{"compound": "Mo2S2SeTe", "system": "two-dimensional (2D) nanosheet", "method": "PBE", "hole effective mass m_h* harmonically averaged over directions [mₑ]": 5.896}
{"compound": "cubic cadmium(II) selenide", "space_group": "F-43m", "system": "lattice fixed to that of CdS", "experimental value": "unstrained CdSe (zincblende, F-43m): band gap = 1.7 eV (300 K)", "method": "HSE06@PBE", "calculated smallest direct gap [eV]": 1.692}